First-principles data

r2SCAN+rVV10 run on regular Ge-Ge bonding site near the interface of Ge(001) with GeO₂, 1.1 Å into the Ge from interface 1, total charge 0, reaction: Ge-Ge + HCl → Ge-Cl + H-Ge (remark: one path at one site in one model; may include a change elsewhere in the stack; an end point may not be fully relaxed; the path dips below its end; not checked against measurements) finished: relative energy of the final state (zero: separated neutral site and HCl gas molecule) = 1.50 eV